Computed values

Task: estimate the HISS result for a (001) slab of Ru<sub>2</sub>CoAl<sub>2</sub> in I4/mmm (thickness t = 14.0 Å) (remark: doubtful).
Answer: electron work function 3.30 eV

Task: estimate the DFT-PBEsol result for a (010) slab of Ca<sub>2</sub>Mn<sub>2</sub>P<sub>2</sub>N in C2/m (thickness t = 9.2 Å).
Answer: electron work function 3.86 eV

Task: estimate the MS-PBEl result for a (11-20) slab of Y<sub>2</sub>TeS in R3m (thickness t = 5.9 Å).
Answer: electron work function 2.97 eV

Q: What does r²SCAN+SOC give for a (100) slab of Y<sub>2</sub>CuTe in Cmcm (thickness t = 8.1 Å)?
A: The electron work function is 3.30 eV.

Q: What does optB88-vdW give for a (10-10) slab of BaMgAu<sub>2</sub>Zn<sub>2</sub> in P-3m1 (thickness t = 7.8 Å)?
A: The electron work function is 1.75 eV.

Q: What does DFT-PBEsol give for the (110) surface of LiTaRuSi in F-43m (14.8 Å film)?
A: The electron work function is 3.70 eV.

Q: What does DFT-r2SCAN give for a (110) film of FeSi2 (about 8 Å thick, with Cr for the outermost Fe) (remark: doubtful)?
A: The electron work function is 4.33 eV.

Task: estimate the WC result for a (311) slab of MoCr in Fd-3m (thickness t = 7.2 Å).
Answer: electron work function 3.64 eV

Q: What does mBEEF give for a (001) slab of BaZnSn<sub>2</sub> in Cmcm (thickness t = 9.5 Å)?
A: The electron work function is 3.64 eV.

Task: estimate the BLYP result for a (101) film of CaY4Pt5 (about 10 Å thick ({510} on the underlying cubic axes), with Ni for the outermost Pt).
Answer: electron work function 2.64 eV

In experiments on VO2 (P21/c), the work function is 4.81 eV.
Q: What does r²SCAN+rVV10 give for a (100) slab of rutile VO<sub>2</sub> (thickness t = 11.3 Å)?
A: The electron work function is 5.98 eV.

Q: What does DFT-r2SCAN give for the (11-20) surface of BaAgSi in P63/mmc (4.4 Å film)?
A: The electron work function is 2.86 eV.